hexagonal calcium copper sulfide Ca₅Cu₄S₇ (No. 194), compare: mixture | BEEF-vdW against the same mixture relaxed again | BEEF-vdW energy relative to the mixture of competing phases: 30 meV/atom
Li3Te2 (P-1), compare: mixture | BEEF-vdW against the same mixture relaxed again | BEEF-vdW energy relative to the mixture of competing phases: 56 meV/atom
orthorhombic intermetallic Pt₃HgCd₂ (No. 65), compare: mixture | BEEF-vdW against the same mixture relaxed again | BEEF-vdW energy relative to the mixture of competing phases: 36 meV/atom
tetragonal intermetallic MnFe₂Pd (No. 123), compare: mixture | BEEF-vdW against the same mixture relaxed again | BEEF-vdW energy relative to the mixture of competing phases: 173 meV/atom
orthorhombic scandium palladium boride ScPdB (No. 47), compare: mixture | BEEF-vdW against the same mixture relaxed again | BEEF-vdW energy relative to the mixture of competing phases: 85 meV/atom
orthorhombic C₂STi₅ (No. 63), compare: mixture | BEEF-vdW against the same mixture relaxed again | BEEF-vdW energy relative to the mixture of competing phases: 1 meV/atom
hexagonal intermetallic WNiRu (No. 187), compare: mixture | BEEF-vdW against the same mixture relaxed again | BEEF-vdW energy relative to the mixture of competing phases: -4 meV/atom
hexagonal lanthanum magnesium palladium germanide La₃Mg₃PdGe₂ (No. 189), compare: mixture | BEEF-vdW against the same mixture relaxed again | BEEF-vdW energy relative to the mixture of competing phases: -37 meV/atom